We ran r2SCAN+rVV10 on trigonal Ba$_{3}$CoCu$_{2}$La$_{6}$ (space group P-31c) and found that its D(E) averaged from about 0.4 eV below to about 0.4 eV above E$_{F}$ is 1.442 states/eV per atom and its total energy with respect to the P-31m configuration with 67% unlike-atom pairs is -4.108 meV per atom.

We ran PBEsol+D3(BJ) on KLiZnO2 (space group C2/m) and found that its calculated lowest direct bandgap is 2.346 eV.